Compound	Space group	Case	Theory	Result
ZrIr₇	#225	ε_[110] = +1%, uniaxial	r²SCAN	D_calc 19.95 g/cm3; average nearest-neighbor distance 2.758 angstrom; minimum first-shell distance around Zr 2.758 angstrom; longest center-to-vertex distance in the Zr coordination polyhedron 2.788 angstrom; strain averaged over the two transverse directions -0.237 %
La2NiS4	Fmmm	-	HSE06	D_calc 5.096 g/cm3; average nearest-neighbor distance 2.519 angstrom; lattice constant a 6.392 angstrom; unit-cell parameter b 6.397 angstrom; cell parameter along the c axis 14.81 angstrom; average distance from the S site to its 2 nearest neighbors 2.487 angstrom